Calculated properties

We ran DFT (PBE) on ZrV2N3 in #139 and found that its volume per atom is 10.1 Å3/atom. We ran DFT (PBEsol) on NaMn3Fe2O8 in #160 (at 3 GPa) and found that its volume per atom is 9.8 Å3/atom. We ran DFT (PBEsol) on HfZrO4 in Pmmn (-2% biaxial strain in the (001) plane) and found that its unit-cell edge length a is 3.498 angstrom, its b-axis length is 3.498 angstrom, its lattice constant c is 10.41 angstrom, its calculated density is 8.704 g/cm^3, its ⟨dNN⟩ is 2.047 angstrom and its distance from hafnium to the closest atom in its first coordination shell is 2.041 angstrom. We ran DFT (PBEsol) on TlCu2TaS4 in Ama2 (+2.4% biaxial strain in the (001) plane, other dimensions held) and found that its ⟨dNN⟩ is 2.395 angstrom, its distance from thallium to the closest atom in its first coordination shell is 3.061 angstrom and its longest center-to-vertex distance in the Tl coordination polyhedron is 3.061 angstrom.